transition-state theory on rev-vdW-DF2//r2SCAN+rVV10 gives the etch step (*Si)(*SiH)2SiH + CF3(g) → (*Si)(*SiH)2Si• + CHF3(g) (CF3• taking H) on (110) surface of silicon with every outermost atom terminated by a single hydrogen atom (simulation box with 1.25 nm² in-plane area) (remark: r2SCAN+rVV10 missed its lab check on barriers; semilocal DFT tends to lower or remove radicals' barriers) a log10 of the rate of crossing the barrier in s⁻¹ (from the gas at 1 Torr, per free site, 250 °C) of 4.1 and a log10 of the rate of crossing the barrier in s⁻¹ (from the gas at 1 Torr, per free site, 600 °C) of 3.7.
transition-state theory on ωB97M-V//r2SCAN+rVV10 with a CCSD(T) cluster correction predicts that the ligand transfer F* + HCl → Cl* + HF, which hands Cl to a top Si atom (originally bonded to 3 O and 1 F) on α-cristobalite SiO2(101) with 4.9 F per nm² (1.63 nm² cell) (remark: r2SCAN+rVV10 missed its lab check on barriers) has a log10 of the rate of crossing the barrier in s⁻¹ (from the gas at 1 Torr, per free site, 150 °C) of -19.8, a log10 of the rate of crossing the barrier in s⁻¹ (from the gas at 1 Torr, per free site, 250 °C) of -15.5, a log10 of the rate of crossing the barrier in s⁻¹ (from the gas at 1 Torr, per free site, 350 °C) of -12.6, a log10 of the rate constant of crossing the barrier in s⁻¹ (from the adsorbed state, 150 °C) of -13.2, a log10 of the rate constant of crossing the barrier in s⁻¹ (from the adsorbed state, 250 °C) of -8.6 and a log10 of the rate constant of crossing the barrier in s⁻¹ (from the adsorbed state, 350 °C) of -5.5.
transition-state theory on HSE06-D3(BJ)//r2SCAN+rVV10 predicts that the reaction Si2H6(g) + H* → Si2H5* + H2(g) (exchange with a surface group; the molecule's Si atom gives one of its own H atoms to the leaving group, and takes the surface's) at a surface Ge atom on H-covered Ge(111) (slab model with a 1.25 nm² lateral cell) (remark: not checked against measurements) has a log10 of the rate of crossing the barrier in s⁻¹ (from the gas at 1 Torr, per free site, 300 °C) of -11.7, a log10 of the rate of crossing the barrier in s⁻¹ (from the gas at 1 Torr, per free site, 400 °C) of -9.3, a log10 of the rate of crossing the barrier in s⁻¹ (from the gas at 1 Torr, per free site, 500 °C) of -7.5, a log10 of the rate constant of crossing the barrier in s⁻¹ (from the adsorbed state, 300 °C) of -4.7, a log10 of the rate constant of crossing the barrier in s⁻¹ (from the adsorbed state, 400 °C) of -2.0 and a log10 of the rate constant of crossing the barrier in s⁻¹ (from the adsorbed state, 500 °C) of 0.0.
transition-state theory on rev-vdW-DF2//r2SCAN+rVV10 predicts that the reaction H(g) + Cl* → HCl(g) (abstraction by a radical) at a surface Si atom on Cl-passivated Si(001)-(2×1) with one C atom immediately below the reaction site (slab model with a 2.36 nm² lateral cell) (remark: r2SCAN+rVV10 missed its lab check on barriers) has a log10 of the rate of crossing the barrier in s⁻¹ (from the gas at 1 Torr, per free site, 400 °C) of 4.9, a log10 of the rate of crossing the barrier in s⁻¹ (from the gas at 1 Torr, per free site, 600 °C) of 5.1, a log10 of the rate of crossing the barrier in s⁻¹ (from the gas at 1 Torr, per free site, 800 °C) of 5.3 and a log10 of the rate of crossing the barrier in s⁻¹ (from the gas at 1 Torr, per free site, 1000 °C) of 5.4.
transition-state theory on rev-vdW-DF2//r2SCAN+rVV10 predicts that the reaction PH3(g) + Cl* → PH2* + HCl(g) (exchange with a surface group; the two bonds swap partners) at a surface Ge atom next to Ge on Cl-covered Si(001)-2×1 (2.36 nm² cell) (remark: not checked against measurements) has a log10 of the rate of crossing the barrier in s⁻¹ (from the gas at 1 Torr, per free site, 400 °C) of -1.9, a log10 of the rate of crossing the barrier in s⁻¹ (from the gas at 1 Torr, per free site, 600 °C) of -0.9, a log10 of the rate of crossing the barrier in s⁻¹ (from the gas at 1 Torr, per free site, 800 °C) of -0.2 and a log10 of the rate of crossing the barrier in s⁻¹ (from the gas at 1 Torr, per free site, 1000 °C) of 0.3.
transition-state theory on HSE06-D3(BJ)//r2SCAN+rVV10 gives the reaction AsH3(g) + CH3* → AsH2* + CH4(g) (exchange with a surface group; the molecule's H atom bonds to the surface group's C atom, and the rest of the molecule stays on the surface) at a surface In atom on otherwise clean (2×4)-reconstructed (001) surface of InP with mixed dimers (with an H-terminated P neighbour, 2.77 nm² supercell) (remark: not checked against measurements) a log10 of the rate of crossing the barrier in s⁻¹ (from the gas at 1 Torr, per free site, 400 °C) of -4.8, a log10 of the rate of crossing the barrier in s⁻¹ (from the gas at 1 Torr, per free site, 550 °C) of -3.5, a log10 of the rate of crossing the barrier in s⁻¹ (from the gas at 1 Torr, per free site, 700 °C) of -2.6, a log10 of the rate constant of crossing the barrier in s⁻¹ (from the adsorbed state, 400 °C) of 2.1, a log10 of the rate constant of crossing the barrier in s⁻¹ (from the adsorbed state, 550 °C) of 3.8 and a log10 of the rate constant of crossing the barrier in s⁻¹ (from the adsorbed state, 700 °C) of 4.9.
transition-state theory on rev-vdW-DF2//r2SCAN+rVV10 gives the ligand transfer F* + BCl3 → Cl* + BFCl2, which hands Cl to a top Al atom (originally bonded to 5 F) on α-AlF3(01-12) at its fivefold-coordinated site (periodic surface cell, 1.92 nm² in area) (remark: r2SCAN+rVV10 missed its lab check on barriers; a lower path may exist; the products lie above the transition state; the saddle may be that of another motion) a log10 of the rate of crossing the barrier in s⁻¹ (from the gas at 1 Torr, per free site, 150 °C) of 3.7, a log10 of the rate of crossing the barrier in s⁻¹ (from the gas at 1 Torr, per free site, 250 °C) of 3.1, a log10 of the rate of crossing the barrier in s⁻¹ (from the gas at 1 Torr, per free site, 350 °C) of 2.8, a log10 of the rate constant of crossing the barrier in s⁻¹ (from the adsorbed state, 150 °C) of 7.3, a log10 of the rate constant of crossing the barrier in s⁻¹ (from the adsorbed state, 250 °C) of 8.4 and a log10 of the rate constant of crossing the barrier in s⁻¹ (from the adsorbed state, 350 °C) of 9.1.